1. Hf8C2N3 (space group C2/m), (110) surface, 11.0 Å film: HSE06 computed bandgap 0.0 eV
2. monoclinic Cd10S2Te3Se5 (space group Pm): PBEsol computed bandgap 0.2 eV
3. WAlC2 (space group P3m1): LDA DOS within ~0.4 eV of E_F 0.391 states/eV per atom
4. cubic RuV2Ti (space group F-43m), neutral vanadium on the Ti site, 32-atom cell: HSEsol DOS within ~0.4 eV of E_F 0.907 states/eV per atom
5. stannite-type ZnCu2GeTe4, Ir substitutional on Zn, 1 in 5: LDA (remark: doubtful: it includes the strain energy of another functional's geometry) energy of substitution 2.2 eV
6. rhombohedral Cd3BeTe3Se (space group R3m): HSE06 Debye temperature from elastic wave velocities 200.0 K
7. tetragonal PdRhY2 (space group P4/mmm), Li substitutional on Pd, 1 in 8: r2SCAN+rVV10 DOS within ~0.4 eV of E_F 0.544 states/eV per atom
8. monoclinic NiCoIr6 (space group C2/m), neutral Ir-site vacancy (next to 1 Co, 8 Ir and 3 Ni), 32-atom cell: r2SCAN average nearest-neighbor outward relaxation at the defect site -0.035 Å, maximum host-atom displacement Δr_max 0.059 Å